First-principles data

At the ωB97M-V/SMD//B3LYP-D4 level, the breaking of the Zr-O bond by HCl(aq) in zirconium silicate modeled as the cluster ZrF3-OSi(OH)3 (extra explicit H2O: 3, etchant: 1 M and pre-associated, path: alternative to the lowest found, first step: metal binds the incoming group) (remark: this method missed its lab check; the metal has fewer neighbors than in many solids, so may react far more easily than its film; the metal may hold too few waters; ωB97M-V's barriers on metals are below measured ones; forms with a further bridge, which can be much lower, were left out) shows a Gibbs free energy barrier at 25 °C (largest rise from the reactants or any preceding minimum) of 40.0 kJ/mol.
At the r2SCAN-D4/SMD//B3LYP-D4 level, the reaction of the HF2⁻ anion with Si(OH)F2–GeH3 (model compound for SiGe) that cleaves the Si–Ge linkage in water (microsolvated by 3 extra waters, 1 mol/L etchant, associative route, not the most favorable path found) (remark: this method missed its lab check; ωB97M-V's barriers for Ge and SiGe are far above those from measured etch rates) shows a Gibbs free energy barrier at 25 °C (largest rise from the reactants or any preceding minimum) of 44.6 kJ/mol.
According to ωB97M-V/C-PCM//B3LYP-D4, the reaction of ClO⁻ with Si(OH)2-Si in aqueous solution (Si-Si bond oxidation, (100)-like edge of a Si10 cage cluster capped with H) (one-step oxidation, [etchant] = 1 M, 3 extra explicit H2O) (remark: this method missed its lab check; only the oxidant's O transfer was searched, and its Cl transfer may be much faster) has a Gibbs free energy barrier at 25 °C (largest rise from the reactants or any preceding minimum) of 30.1 kJ/mol and a lg(k/s⁻¹) per bond from Eyring theory at 25 °C and c(etchant) = 1 mol/L of 7.5.
At the ωB97M-V/SMD//B3LYP-D4 level, Ge–Ge bond scission in Ge(GeH3)2(OH)-GeH3 (Ge cluster model) by aqueous OH⁻ in the presence of N(CH3)4⁺ (reactants plus 3 explicit H2O, preformed etchant complex conc. 1 M, direct non-adduct route) (remark: this method missed its lab check; ωB97M-V's barriers for Ge and SiGe are far above those from measured etch rates) shows a Gibbs free energy barrier at 25 °C (largest rise from the reactants or any preceding minimum) of 73.4 kJ/mol and a lg(k/s⁻¹) per bond from Eyring theory at 25 °C and c(preassociated etchant) = 1 mol/L of -0.1.
According to PBE0-D3(BJ)/SMD//B3LYP-D4, the aqueous cleavage of the Si-N bond of SiF3-NHSiH3 (a cluster model of silicon nitride) by acid hydrolysis with H3O⁺ (4 further explicit waters, etchant at 1 mol/L, associative path) (remark: this method missed its lab check; probably too high, as the hydronium must stay beside the bond; ωB97M-V's Si-N barriers are far below those from measured etch rates) has a Gibbs free energy barrier at 25 °C (largest rise from the reactants or any preceding minimum) of 41.2 kJ/mol and a lg(k/s⁻¹) per bond from Eyring theory at 25 °C and c(etchant) = 1 mol/L of 5.6.
At the ωB97M-V/SMD//B3LYP-D4 level, the aqueous-phase reaction of H2O with SiH2(SiH3)-SiH3 (Si cluster model) that breaks the Si-Si bond (direct pathway with no adduct intermediate, in pure water, 4 extra water molecules treated explicitly) (remark: this method missed its lab check) shows a Gibbs free energy barrier at 25 °C (largest rise from the reactants or any preceding minimum) of 127.9 kJ/mol and a log10 of the per-bond transition state theory rate in s⁻¹ at 25 °C in pure H2O of -9.6.
According to LC-ωPBE-D3(BJ)/SMD//B3LYP-D4, H3PO4-mediated hydrolytic B-O cleavage of B(OH)F-OSi(OH)3 (a cluster representing borosilicate glass) in water (plus 3 explicit H2O, etchant conc. 1 M, proceeding associatively) (remark: this method missed its lab check; rough, as its top isn't a saddle) has a Gibbs free energy barrier at 25 °C (largest rise from the reactants or any preceding minimum, including off-path minima) of 53.0 kJ/mol and a lg(k/s⁻¹) per bond from Eyring theory at 25 °C and c(etchant) = 1 mol/L of 3.5.
According to ωB97M-V/C-PCM//B3LYP-D4, F⁻-induced rupture of the Si–Si bond in the model silicon cluster SiH2F-SiH3 in water with NH4⁺ present (3 additional explicit water molecules, 1 M preassociated etchant, alternative associative pathway, not the lowest path found) (remark: this method missed its lab check; rough, as a constrained structure stands in for a saddle) has a Gibbs free energy barrier at 25 °C (largest rise from the reactants or any preceding minimum) of 60.4 kJ/mol.
At the r2SCAN-D4/SMD//B3LYP-D4 level, the wet-etch step in which HCl in water breaks the Cd-Te bond of the CdTe cluster model Cd(OH)(H2O)2-TeH (route starting with metal binding of the new group, in 1 M pre-associated etchant with 3 extra explicit solvent waters) (remark: this method missed its lab check; the metal has fewer neighbors than in many solids, so may react far more easily than its film; the metal may hold too few waters; ωB97M-V's barriers on metals are below measured ones) shows a Gibbs free energy barrier at 25 °C (largest rise from the reactants or any preceding minimum) of 59.8 kJ/mol and a lg(k/s⁻¹) per bond from Eyring theory at 25 °C and c(preassociated etchant) = 1 mol/L of 2.3.
According to PBE0-D3(BJ)/SMD//B3LYP-D4, the aqueous cleavage of the Si-H bond of Si(SiH3)3-H (a cluster model of silicon) by OH⁻ (2 further explicit waters, etchant at 1 mol/L, associative path) (remark: this method missed its lab check) has a Gibbs free energy barrier at 25 °C (largest rise from the reactants or any preceding minimum) of 62.1 kJ/mol and a lg(k/s⁻¹) per bond from Eyring theory at 25 °C and c(etchant) = 1 mol/L of 1.9.
At the ωB97M-V/C-PCM//B3LYP-D4 level, the combined attack of H3PO4(aq) and H3O⁺(aq) that cleaves the Si–N bond in silicon nitride modeled as the cluster Si(NHSiH3)(NH2)2-NH2 (3 explicit H2O added, c(etchant) = 1 mol/L, etchant parts already associated, a second alternative to the lowest path, associative) (remark: this method missed its lab check; ωB97M-V's Si-N barriers are far below those from measured etch rates) shows a Gibbs free energy barrier at 25 °C (largest rise from the reactants or any preceding minimum) of 44.4 kJ/mol.
At the PBE0-D3(BJ)/SMD//B3LYP-D4 level, the aqueous-phase reaction of HF with SiF3-SiH2OH (Si cluster model) that breaks the Si-Si bond (plus 3 explicit H2O, etchant conc. 1 M, proceeding associatively) (remark: this method missed its lab check) shows a Gibbs free energy barrier at 25 °C (largest rise from the reactants or any preceding minimum, including off-path minima) of 99.8 kJ/mol and a lg(k/s⁻¹) per bond from Eyring theory at 25 °C and c(etchant) = 1 mol/L of -4.7.
At the ωB97M-V/SMD//B3LYP-D4 level, the wet chemical oxidation of the Si-Si bond in silicon (cluster model SiH2(SiH3)-SiH3) by aqueous HO2⁻ (reactants plus 4 explicit H2O, etchant conc. 1 M, multistep oxidative route) (remark: this method missed its lab check) shows a Gibbs free energy barrier at 25 °C (largest rise from the reactants or any preceding minimum) of 51.8 kJ/mol, a lg(k/s⁻¹) per bond from Eyring theory at 25 °C and c(etchant) = 1 mol/L of 3.7 and a per-bond log_10(k_TST/L mol⁻¹ s⁻¹) at 25 °C in the dilute limit of 3.7.
According to PBE0-D3(BJ)/SMD//B3LYP-D4, Si–N bond rupture upon H3PO4 attack on the silicon nitride model compound SiF3-NHSiH3 in aqueous media (plus 6 explicit H2O, etchant conc. 1 M, proceeding associatively) (remark: this method missed its lab check; ωB97M-V's Si-N barriers are far below those from measured etch rates) has a Gibbs free energy barrier at 25 °C (largest rise from the reactants or any preceding minimum) of 40.9 kJ/mol and a lg(k/s⁻¹) per bond from Eyring theory at 25 °C and c(etchant) = 1 mol/L of 5.6.
According to ωB97M-V/SMD//B3LYP-D4, the splitting of the Zn(OH)(H2O)2-OZn(OH)(H2O)2 cluster at its Zn-O linkage by HF2⁻ in aqueous medium (model for IGZO, ITO and other In, Ga, Zn or Sn oxides) (explicit solvation by 3 further H2O, 1 mol dm⁻³ etchant, mechanism in which the metal first coordinates the new ligand) (remark: this method missed its lab check; the metal has fewer neighbors than in many solids, so may react far more easily than its film; the metal may hold too few waters; ωB97M-V's barriers on metals are below measured ones; forms with a further bridge, which can be much lower, were left out) has a Gibbs free energy barrier at 25 °C (largest rise from the reactants or any preceding minimum) of 40.3 kJ/mol and a lg(k/s⁻¹) per bond from Eyring theory at 25 °C and c(etchant) = 1 mol/L of 5.7.
According to ωB97M-V/SMD//B3LYP-D4, the aqueous cleavage of the Si-Si bond of Si(NH2)3-SiH3 (a cluster model of silicon-rich nitride) by HF2⁻ (microsolvated by 3 extra waters, 1 mol/L etchant, associative route, not the most favorable path found) (remark: this method missed its lab check) has a Gibbs free energy barrier at 25 °C (largest rise from the reactants or any preceding minimum) of 80.0 kJ/mol.
According to ωB97M-V/SMD//B3LYP-D4, OH⁻-induced Si-H bond rupture in the SiH2(CH3)-H cluster of hydrogen-rich SiC or SiCO in water (plus 3 explicit H2O, etchant conc. 1 M, proceeding associatively) (remark: this method missed its lab check) has a Gibbs free energy barrier at 25 °C (largest rise from the reactants or any preceding minimum) of 63.6 kJ/mol, a lg(k/s⁻¹) per bond from Eyring theory at 25 °C and c(etchant) = 1 mol/L of 1.6 and a per-bond log_10(k_TST/L mol⁻¹ s⁻¹) at 25 °C in the dilute limit of 1.6.
According to DLPNO-CCSD(T)/CBS//B3LYP-D4 plus ωB97M-V/SMD solvation, the Si–Si cleavage step in silicon wet etching by aqueous HO2⁻ (cluster model Si(SiH3)F2-SiH3, no O–O cleavage) (plus 3 explicit H2O, etchant conc. 1 M, proceeding associatively) (remark: this method missed its lab check; another of the molecules may react from a side branch more easily) has a Gibbs free energy barrier at 25 °C (largest rise from the reactants or any preceding minimum) of 65.6 kJ/mol.
At the LC-ωPBE-D3(BJ)/SMD//B3LYP-D4 level, neutral Si–N hydrolysis of Si(OH)3-NHSiH3 (Si3N4 cluster model) in water (no additional explicit waters, 1 M etchant, direct pathway without adduct formation) (remark: this method missed its lab check; ωB97M-V's Si-N barriers are far below those from measured etch rates) shows a Gibbs free energy barrier at 25 °C (largest rise from the reactants or any preceding minimum) of 131.6 kJ/mol and a log10 of the per-bond transition state theory rate in s⁻¹ at 25 °C in pure H2O of -10.3.
According to LC-ωPBE-D3(BJ)/SMD//B3LYP-D4, aqueous H2O attack on the Si-O bond of the Si(CH2CH2CF3)(CH3)2-OSiH3 cluster (silylated oxide or low-k film model) (extra explicit H2O: 3, medium: pure water, mechanism: direct with no adduct, not the lowest path found) (remark: this method missed its lab check) has a Gibbs free energy barrier at 25 °C (largest rise from the reactants or any preceding minimum) of 148.0 kJ/mol.
At the LC-ωPBE-D3(BJ)/SMD//B3LYP-D4 level, Sn-N scission by HF2⁻ at an oxidized Sn nitride surface (aqueous, cluster model SnF3-NHSn(OH)3) (pathway other than the lowest located, new ligand first coordinates at the metal center, 3 additional waters treated explicitly, 1 molar etchant) (remark: this method missed its lab check; the metal has fewer neighbors than in many solids, so may react far more easily than its film; the metal may hold too few waters; ωB97M-V's barriers on metals are below measured ones; forms with a further bridge, which can be much lower, were left out) shows a Gibbs free energy barrier at 25 °C (largest rise from the reactants or any preceding minimum) of 126.9 kJ/mol.
According to ωB97M-V/C-PCM//B3LYP-D4, the reaction of GaF2(H2O)–OGa(OH)2(H2O) (model compound for Ga2O3) with HF and the H3O⁺ ion that cleaves the Ga–O linkage in water (route starting with metal binding of the new group, in 1 M pre-associated etchant with 3 extra explicit solvent waters) (remark: this method missed its lab check; the metal has fewer neighbors than in many solids, so may react far more easily than its film; the metal may hold too few waters; ωB97M-V's barriers on metals are below measured ones; forms with a further bridge, which can be much lower, were left out) has a Gibbs free energy barrier at 25 °C (largest rise from the reactants or any preceding minimum) of 63.0 kJ/mol and a lg(k/s⁻¹) per bond from Eyring theory at 25 °C and c(preassociated etchant) = 1 mol/L of 1.8.
At the r2SCAN-D4/SMD//B3LYP-D4 level, the breaking of the Si-N bond by F⁻(aq) in silicon nitride modeled as the cluster Si(NH2)F2-N(SiH3)2 (3 additional H2O treated explicitly, etchant at 1 mol dm⁻³, associative route as a second alternative to the lowest found) (remark: this method missed its lab check; ωB97M-V's Si-N barriers are far below those from measured etch rates) shows a Gibbs free energy barrier at 25 °C (largest rise from the reactants or any preceding minimum) of 62.5 kJ/mol.
At the PBE0-D3(BJ)/SMD//B3LYP-D4 level, the wet-etch step in which HBr in water breaks the Zn-Se bond of the ZnSe cluster model Zn(OH)(H2O)2-SeH (with 3 additional explicit waters, etchant as a preformed complex at 1 M, direct adduct-free alternative to the lowest pathway located) (remark: this method missed its lab check; the metal has fewer neighbors than in many solids, so may react far more easily than its film; the metal may hold too few waters; ωB97M-V's barriers on metals are below measured ones) shows a Gibbs free energy barrier at 25 °C (largest rise from the reactants or any preceding minimum) of 65.9 kJ/mol.